First-principles data

NbScH4 (space group P4/mmm, no. 123) by DFT-r2SCAN => K0 137 GPa